[r2SCAN meta-GGA] LiFeW2O8 in C2/c, Sn substituting for Fe, 1 in 4 (remark: not the ground state; doubtful: two programs disagree under PBEsol): substitution energy E_sub = -0.27 eV
[HSE06 hybrid DFT] Y2MgTe4 in I41/amd, no. 141, bismuth substituting for tellurium, sublattice concentration 1/16 (remark: doubtful: it includes the strain energy of another functional's geometry): substitution energy E_sub = 2.75 eV
[r2SCAN meta-GGA] Fe17Th2H3 in R-3m, no. 166, hafnium substituting for thorium, sublattice concentration 1/4 (remark: doubtful: it includes the strain energy of another functional's geometry): substitution energy E_sub = 1.70 eV
[DFT (PBEsol)] GaPtRh2Sc4 in R-3m, no. 166, zinc substituting for gallium, sublattice concentration 1/4: substitution energy E_sub = 0.42 eV
[r²SCAN+SOC] TiWZr2Te8 in P-1, no. 2, scandium substituting for zirconium, sublattice concentration 1/6 (remark: doubtful: it includes the strain energy of another functional's geometry): substitution energy E_sub = -0.44 eV
[SevenNet-0 (machine-learned potential)] Ga2Al2N3P in R3m, Hg substituting for Al (3-fold site), 1 in 8: substitution energy E_sub = 3.53 eV
[r²SCAN+rVV10] KIBr2 in R-3m, Te substituting for Br, 1 in 14 (remark: doubtful: it includes the strain energy of another functional's geometry): substitution energy E_sub = 1.27 eV
[r2SCAN meta-GGA] TaBi3O7 in C2221, no. 20, tungsten substituting for tantalum, sublattice concentration 1/4: substitution energy E_sub = 3.53 eV
[MS-B86bl] Na2AgPbCl6 in R3, S substituting for Cl (site 2 of 2), 1 in 24 (remark: doubtful: it includes the strain energy of another functional's geometry): substitution energy E_sub = 1.99 eV
[TM] Cu4Ca2Si3P in P4mm, no. 99, selenium substituting for phosphorus, sublattice concentration 1/4 (remark: doubtful: it includes the strain energy of another functional's geometry): substitution energy E_sub = 0.25 eV
[HSE06 hybrid DFT] AlHf4C2Se in P-6m2, no. 187, tellurium substituting for selenium, sublattice concentration 1/4: substitution energy E_sub = 1.86 eV
[HSE06 hybrid DFT] Pd3PtCa2Si4 in C222, no. 21, germanium substituting for silicon (site 3 of 3), sublattice concentration 1/12: substitution energy E_sub = 0.17 eV
[mBEEF] BiN9 in P-1, O substituting for N (site 1 of 9), 1 in 36 (remark: doubtful: it includes the strain energy of another functional's geometry): substitution energy E_sub = -0.19 eV
[optB88-vdW] ordered W0.5Mo0.5SeTe in P-3m1, no. 164, antimony substituting for tungsten, sublattice concentration 1/6 (remark: doubtful: it includes the strain energy of another functional's geometry): substitution energy E_sub = 2.88 eV
[r2SCAN meta-GGA] Cu4PtNb in F-43m, no. 216, zinc substituting for copper, sublattice concentration 1/16: substitution energy E_sub = -0.23 eV
[HSE06 hybrid DFT] CrMo2WN4 in P-6m2, no. 187, carbon substituting for nitrogen (next to 3 Mo and 3 W), sublattice concentration 1/16 (remark: doubtful: the cells may differ in a second way, such as a distortion that only some of them made, so their differences needn't come from the stated change): substitution energy E_sub = 0.21 eV
[DFT-LDA] GeSi3C3Sn in Amm2, B substituting for C (4-fold site), 1 in 12 (remark: doubtful: it includes the strain energy of another functional's geometry): substitution energy E_sub = -0.34 eV
[r²SCAN+SOC] Al4Ga3AgSr2 in P-4m2, no. 115, lithium substituting for silver, sublattice concentration 1/4: substitution energy E_sub = 0.16 eV
[DFT-LDA] Zr2PtNiGe4 in Pm, Sb substituting for Ge (next to 2 Ni and 1 Pt), 1 in 16 (remark: doubtful: it includes the strain energy of another functional's geometry): substitution energy E_sub = 0.46 eV
[HSE06+D3(BJ)] SnV2TaS8 in P2/m, no. 10, gallium substituting for vanadium (site 2 of 2), sublattice concentration 1/4 (remark: doubtful: it includes the strain energy of another functional's geometry): substitution energy E_sub = 2.29 eV
[DFT (PBEsol)] InSbSe3, lead substituting for indium in a sheet, sublattice concentration 1/4: substitution energy E_sub = 0.66 eV
[r²SCAN+rVV10] ScPd5Si in P4/mmm, Pb substituting for Si, 1 in 4: substitution energy E_sub = 2.64 eV
[rVV10] 1T-tantalum(IV) sulfide, tin substituting for tantalum, sublattice concentration 1/18: substitution energy E_sub = 2.41 eV
[DFT (PBEsol)] Sn2Ge5Se2Te5 in Cm, no. 8, antimony substituting for selenium (next to 6 Ge), sublattice concentration 1/6 (remark: doubtful): substitution energy E_sub = 0.97 eV